First-principles data

At the DFT-r2SCAN level, indium on the hafnium site in monoclinic hafnium oxide in P2$_1$/c (charge state -1) (remark: such values missed their lab check, which had only other elements; the frozen core may make Hf's shifts 10 to 20% too large) shows an initial-state Hf 4f binding-energy shift from the perfect crystal (one atom 3.3 Å from the defect's centre) of -0.30 eV, an initial-state Hf 4f binding-energy shift from the perfect crystal (mean over 2 atoms 3.4 Å from the defect's centre, the lower in value of 2 sorts there) of -0.29 eV, an initial-state Hf 4f binding-energy shift from the perfect crystal (mean over 2 atoms 3.4 Å from the defect's centre, the higher in value of 2 sorts there) of -0.21 eV, an initial-state Hf 4f binding-energy shift from the perfect crystal (one atom 3.5 Å from the defect's centre) of -0.22 eV, an initial-state Hf 4f binding-energy shift from the perfect crystal (one atom 3.6 Å from the defect's centre) of -0.25 eV and an initial-state Hf 4f binding-energy shift from the perfect crystal (one atom 3.9 Å from the defect's centre) of -0.30 eV.